Computed values

NbRu3Si4 (space group R3) (on the lattice of NbCo3Si4) was studied in MACE-MPA-0 (machine-learned potential), where its lowest optical phonon at the zone centre (negative if imaginary) equals 163.2 cm⁻¹.
Al$_{3}$Ga$_{2}$N$_{3}$P$_{2}$ (space group #160) was studied in GGA-PBEsol, where its lowest optical phonon at the zone centre (negative if imaginary) equals 63.24 cm⁻¹.
AlAgPtRu (space group #216) was studied in HSE06, where its lowest optical phonon at the zone centre (negative if imaginary) equals 143.3 cm⁻¹.
Pt$_{2}$Mg$_{2}$Sr$_{2}$Si$_{3}$Ge (space group #5) was studied in r²SCAN, where its lowest optical phonon at the zone centre (negative if imaginary) equals 71.34 cm⁻¹.